Computed values

Calculations on Ge₂MgO₅ (No. 2) with r2SCAN yield a volume per atom of 10.1 Å3/atom.

With r2SCAN+rVV10, we obtain for a (010)-oriented Pb₄S₃SnTe₂ surface (No. 107) (9.3 Å thick film) an E_vac − E_CBM of 3.59 eV.

Calculations on CLi (No. 71) with HSE06 yield a calculated energy gap of 4.59 eV.

With PW91, we obtain for ScGa2AlO6 (R3) a hole conductivity effective mass (directional harmonic mean) of 2.181 m_e and a mixing energy relative to Sc₃AlO₆ and Ga₃AlO₆ in the R3 structure of 12.41 meV per atom.

With PBE0@PBE, we obtain for a (010)-oriented Ge₂SSnTe₂ surface (No. 8) (6.3 Å thick film) a calculated lowest direct band-gap energy E_dir of 1.842 eV.

With rVV10, we obtain for a 2D form of OPb (No. 129) (3-layer-thick film) an energy of cleavage of 0.46 J/m².

Calculations on a (100)-oriented Al₂GaP₃ surface (No. 119) (3.9 Å thick film) with LDA (remark: doubtful: it includes the strain energy of another functional's geometry) yield a surface energy of 0.85 J/m².

Calculations on a 2D form of Ge₂S₅Sb₂ (No. 164) (2-layer-thick film) with LDA yield an E_vac − E_CBM of 5.10 eV.

With PBEsol, we obtain for a (100)-oriented Ge₂NbSi₂W surface (No. 12) (12.2 Å thick film) a workfunction of 4.28 eV.

With PBEsol, we obtain for a (110)-oriented rock-salt AlN surface (7.2 Å thick film) an IP of 4.54 eV. Experimentally, AlN (P63mc) has an ionisation energy of 9.5 eV (air-exposed epitaxial film, unchanged after sputter and anneal, synchrotron ARUPS).

Calculations on the (11-20) surface of Hg2STe (P3m1) (8.8 Å film) with HSE06 yield a calculated energy gap of 1.53 eV.

Calculations on a (010)-oriented BrClCu₂ surface (No. 26) (19.8 Å thick film) with PBEsol yield a calculated lowest direct band-gap energy E_dir of 0.804 eV.